{"formula": "one molecule of CH₄ on a freestanding graphene monolayer missing one six-membered ring, with one hydrogen atom on each of the 6 pore-edge atoms", "xc": "transition-state theory on r2SCAN+rVV10", "remark": "not checked against measurements; rough, by a factor of ten or more; no tunnelling", "log10 of the rate of crossing the barrier through the sheet in s⁻¹ (per opening, from the gas at 1 bar, 25 °C)": -44.2, "log10 of the prefactor for crossing the barrier through the sheet in s⁻¹ (per opening, from the gas at 1 bar, 25 °C)": 2.3, "log10 of the rate of crossing the barrier through the sheet in s⁻¹ (per opening, from the gas at 1 bar, 400 °C)": -17.0, "log10 of the prefactor for crossing the barrier through the sheet in s⁻¹ (per opening, from the gas at 1 bar, 400 °C)": 3.6}